Simulation summary

tetragonal yttrium copper arsenide (YCuAs2) in P4/nmm by PBE => density of states within about 0.4 eV of the Fermi level 0.237 states/eV per atom